DFT results

Task: estimate the ωB97M-V//r2SCAN+rVV10 result for bis(cyclopentadienyl)dimethylhafnium adsorbed on a full inhibitor layer of butylphosphonic acid (bound by BuPO3H2 + OH* → PC4H10O3* + H2O; 3.4 per nm²) on OH-terminated amorphous SiO₂ (4.1 OH nm⁻²) (supercell area of 1.45 nm²) (remark: not checked against measurements; one patch of a glass that a learned potential made; the slab has a lower form).
Answer: energy change on adsorption of the intact molecule (negative if bound) -0.98 eV